| Crystal | Symmetry | System | Theory | Calculated E_gap [eV] |
|---|---|---|---|---|
| antifluorite lithium selenide | Fm-3m, cubic | - | HSE06@PBE | 3.8 |
| Cd3SSe2(010) slab | Imm2, orthorhombic | slab thickness = 12.7 Å | HSE06@PBE | 2.1 |
| HfReSi | P-62m | (10-10) surface, 12.0 Å film | DFT-PBEsol | 0.0 |
| CTaTi(11-20) slab | P3m1, trigonal | slab thickness = 7.6 Å | optB88-vdW | 0.0 |